crystal & symmetry & case & theory & remark & magnetic moment per atom [μ_B/atom] \\
\hline
Cr$_3$Mn$_5$O$_{12}$ (chromium manganese oxide) & R-3 & - & r2SCAN & - & 1.45 \\
Mn$_2$SbBr & P3m1 & - & optB88-vdW & - & 0.00 \\
VCrCl$_6$ (vanadium chromium chloride) & - & two-dimensional (2D) nanosheet, -1% in-plane uniaxial strain perpendicular to the shortest lattice vector & HSE06 & - & 0.62 \\
Mn-Fe-Pt-Ni compound MnFePtNi & Pmmm & (010) biaxial strain, ε = +0.8% & WC & - & 1.75 \\
Mn-Pt-Al compound MnPt$_2$Al & Fm-3m & - & LDA & - & 1.02 \\
L12 Fe$_3$Pd & Pm-3m & moments aligned ferromagnetically & r2SCAN & - & 2.30 \\
Hf-Fe-Sn compound HfFeSn & Pnma & - & PBE & - & 0.00 \\
Fe-Pt-Ni compound Fe$_5$Pt$_3$Ni$_2$ & P4/mmm & uniaxial ε_[100] = +1.5%, ε$_⊥$ = 0 & PBE & - & 1.66 \\
O3-NaCrO2 & R-3m & -3% uniaxial strain along [1-100] & PBE+U & not the ground state & 0.75 \\
Sm & P6$_3$/mmc & - & PBE & - & 6.62 \\
MnNiZn$_2$Te$_4$ (manganese nickel zinc telluride) & Pmm2 & (001) biaxial strain, ε = +1% & PBEsol & doubtful: the k-mesh, or the interpolation on it, may be too coarse & 0.41 \\
Li$_6$Ti$_2$CrF$_{18}$ (lithium titanium chromium fluoride) & P-3m1 & - & PBE+U & - & 0.07 \\